compound & symmetry & case & experiment & theory & result \\
\hline
CaCsICl2 & Cmcm, #63 & - & - & r2SCAN+rVV10 & density 3.57 g/cm3; E_hull (compound itself excluded from the hull) 62 meV atom⁻¹; cohesive energy E_c 3.77 eV per atom \\
Ti4K2O9 & C2/m, #12 & - & - & r2SCAN+rVV10 & E_f -3.2 eV per atom \\
CaAlSn & P3m1 & - & - & r2SCAN & net magnetization 0.0 Bohr magnetons per atom \\
ScRh2B2C & I4/mmm & - & - & r2SCAN & mean atomic volume 12 Å^3/atom \\
HfBaS3 & I4/mcm, #140 & - & - & r2SCAN, of the electrons alone, at long wavelengths & optical birefringence 0.027; refractive index 2.788 \\
GaCr2Y & Fm-3m, #225 & - & - & r2SCAN+rVV10 & mean atomic volume 18 Å^3/atom \\
CrBaH3 & Pm-3m, #221 & - & - & r2SCAN+rVV10 & E_f -0.3 eV per atom \\
ThZr2B6 & P6/mmm & - & - & r2SCAN & ρ_ph(300 K) along the best-conducting direction (r2SCAN) 8.11 uOhm cm; resistivity ratio of the least conductive to the most conductive direction at the r2SCAN level 1.01; phonon contribution to the resistivity at 77 K (Ziman formula, r2SCAN meta-GGA) 0.64 uOhm cm; temperature coefficient of the phonon-limited resistivity at 300 K in r2SCAN 0.487 % per K; Drude transport lifetime τ_tr at T = 300 K 48.5 fs; r2SCAN plasma frequency 3.52 eV \\
NiK2S2 & Cmc21, #36 & - & - & HSE06 & computed minimum direct energy gap 3.00 eV \\
delta-SnAu & - & - & - & PBEsol with the coupling to phonons & γ 2.35 mJ/(mol K²) \\
tetragonal perovskite CdKF3 & - & gap: HSE06, wavelength: 589, thickness: 500 & CdKF3 (Pnma): refractive index = 1.46 (at 589 nm) & r2SCAN with independent particles and HSE06's gap, at long wavelengths & long-wavelength refractive index (IPA) 1.48; static birefringence Δn (IPA) 0.004 \\
RbKCl2 & Fm-3m & - & - & r2SCAN+rVV10 & mean atomic volume 28 Å^3/atom \\
Li3TaS4 & P-43m & - & - & r2SCAN+rVV10 & mean atomic volume 27 Å^3/atom \\
chalcopyrite CaGeN2 & - & - & - & PBEsol & mean atomic volume 13 Å^3/atom \\
ordered TiW0.5Mo1.5Re2 & R-3m, #166 & - & - & r2SCAN & mean atomic volume 15 Å^3/atom \\
GaSr2SiC6 & P-6m2, #187 & - & - & r2SCAN, for the best-conducting or the mean polarisation & ħω_p of the lowest plasmon (most conductive polarisation or polarisation average) 8.32 eV \\
BaPbSnBi & Pmmm & - & - & r2SCAN+rVV10 & net magnetization 0.0 Bohr magnetons per atom \\
MoTeO6 & P-1, #2 & - & - & r2SCAN & E_f -1.5 eV per atom \\
GaCl & Cmcm & - & - & rev-vdW-DF2 & mean atomic volume 25 Å^3/atom \\
TiHfH3 & C2/m, #12 & - & - & r2SCAN & density 8.23 g/cm3; E_hull (compound itself excluded from the hull) 9 meV atom⁻¹; cohesive energy E_c 4.11 eV per atom; D(E_F) 0.18 per eV per atom \\
cubic CaCsI3 & - & - & - & HSE06 & computed minimum direct energy gap 5.07 eV \\
AuKI2 & I-42m, #121 & - & - & HSE06 & computed band gap 3.0 eV \\
K2Ge3O7 & C2/c, #15 & - & - & the Bethe-Salpeter equation (on r2SCAN's bands) & S_1 exciton binding energy (BSE) 0.571 eV \\
K2Nb2WO9 & P3m1 & - & - & HSE06 & computed minimum direct energy gap 3.64 eV; computed E_g (with SOC) 3.38 eV \\
InNi3As & Pbcm, #57 & - & - & r2SCAN & mean atomic volume 14 Å^3/atom \\
Rh2O3 & R-3c, #167 & temperature: 300 & - & Boltzmann equation in PET-MAD, on a structure that the potential relaxed and DFT didn't & average lattice thermal conductivity at 300 K from the Boltzmann transport equation with a machine-learned potential 62.35 W m-1 K-1; lattice contribution to the thermal conductivity at 300 K, maximum over all directions (Boltzmann transport, machine-learnt potential) 63.64 W m-1 K-1; LTC in the most thermally resistive direction at 300 K from the phonon Boltzmann equation with MLIP force constants 59.77 W m-1 K-1; anisotropy factor κ_lat(max)/κ_lat(min) at T = 300 K from the BTE with MLIP force constants 1.06; directionally averaged lattice thermal conductivity κ_L of the isotopically pure crystal at 300 K from the phonon BTE with an ML potential 62.38 W m-1 K-1; average fractional linewidth Γ/ω at T = 300 K from the phonon BTE with an ML potential 0.5 % \\
ordered Ge0.875Si0.125 & P-43m, #215 & - & - & r2SCAN+rVV10 & E_f 0.0 eV per atom \\
TiNb3CuGe & C2 & - & - & PBEsol & density 8.04 g/cm3; D(E_F) 0.70 per eV per atom \\
LuRbF4 & Cmcm, #63 & - & - & HSE06, on the structure from r2SCAN, of the electrons alone, at long wavelengths & refractive index n (HSE06) 1.383; HSE06 birefringence 0.008 \\
BeZr2N & Cmcm, #63 & - & - & r2SCAN+rVV10 & mean atomic volume 14 Å^3/atom \\
AgZnPO4 & I-4 & - & - & HSE06 & computed band gap 3.5 eV \\
SnCa3LiSb & Pmc21, #26 & gap: G0W0, wavelength: 1064, thickness: 500 & - & an independent-particle absorption spectrum (r2SCAN, shifted to G0W0's gap) & computed absorption onset offset E_onset − E_g 0.05 eV; real part of the complex refractive index at 1064 nm 3.60; birefringence at a wavelength of 1064 nm 0.054 \\